Formula	Space group	System	Functional	Remark	CBM effective mass [m_0]	observed
In2S3	Cc	-4.5% uniaxial strain along [010], other dimensions held	PBEsol+D3	-	0.21	-
BTe	Fmm2	-	rev-vdW-DF2	doubtful	0.30	-
RhCrF6	#163	-	PBEsol	-	1.70	-
TaScN2O	#69	-	PBEsol	-	0.88	-
C2H8ClN5O	#2	uniaxial [001] strain of -1.5%	optB86b-vdW	doubtful	4.38	-
Pt3SnS8	#12	-1.2% biaxial strain parallel to (100)	rev-vdW-DF2	-	0.40	-
Ti2ZrBa3O9	#65	at 6 GPa	PBEsol	-	0.58	-
AlIn5P5As	#156	-	PBEsol	-	0.06	-
CuLiMgGeSTe3	#1	-	LMBJ	-	0.50	-
AuCs	#221	at 8 GPa	rev-vdW-DF2	doubtful	0.17	-
Li5HF4	#166	+4.5% (0001) biaxial strain, out-of-plane dimension fixed	r2SCAN	-	0.75	-
CuNCO	#11	+0.75% biaxial strain parallel to (001)	rev-vdW-DF2	doubtful: it relaxed to a cell whose proportions differ from the given one's by over 8%	1.92	-
LiH4PCO3	P21/c	+1.2% uniaxial strain along [010]	rVV10	doubtful: the cell may not be fully relaxed	0.60	-
As2O3	#186	-	TM	-	0.67	-
AgCrP2S6	P2/c	+2.4% uniaxial strain along [001], other dimensions held	r2SCAN+rVV10	not the ground state; doubtful	1.53	-
Zn2CaS3	#12	-	WC	doubtful	0.46	-
ordered CdSe0.5Te0.5	#115	-	PBEsol+D3(BJ)	-	0.05	-
CaSeO3	#14	-	PBEsol	-	1.20	-
CdLiLaAs2	#156	-0.75% biaxial strain parallel to (0001)	PBEsol	-	0.40	-
WCa2SeO8	#13	uniaxial [100] strain of +0.75%	r2SCAN	-	1.06	-
Zr2HfS3Se3	#146	uniaxial [11-20] strain of -0.5%	r2SCAN+D3(BJ)	doubtful	0.59	-
Ti4N2O5	#108	-	HSE06	-	0.96	-
SnSrO3	#74	+1% biaxial strain parallel to (100)	mBJ	-	0.36	-
CS2	#136	-	rev-vdW-DF2	doubtful	1.20	-
Ag2CO3	#11	uniaxial [001] strain of -1%	r2SCAN	-	0.72	-
In4CsI5	#166	-	WC	-	0.35	-
NbLa3O7	#62	+2.4% (100) biaxial strain, out-of-plane dimension fixed	r2SCAN+SOC	doubtful	1.52	-
C4H5NO3	#19	at 2 GPa	r2SCAN+rVV10	doubtful	5.71	-
Hg3BeS4	#121	-	PBEsol	-	0.07	-
chalcopyrite GaAgS2	#122	+3.6% (100) biaxial strain, out-of-plane dimension fixed	HSE06	-	0.18	-
Sc6S2OSe6	Imm2	-	r2SCAN	doubtful	1.52	-
cubic TiBaO3	#221	-2.4% (001) biaxial strain, out-of-plane dimension fixed	PBEsol	-	0.55	unstrained TiBaO3 (P4mm): electron mass 6.5 m_e